Simulation summary

## Hg2CdTe2S (Cmc2_1, No. 36), P_i
the study of a defect (r²SCAN+rVV10, against HSE06's band edges) results
ΔE_f of the defect at midgap under optimal growth conditions for its formation: 1.45 eV
formation energy of the interstitial with the Fermi level at midgap, referenced to the pure element: 1.45 eV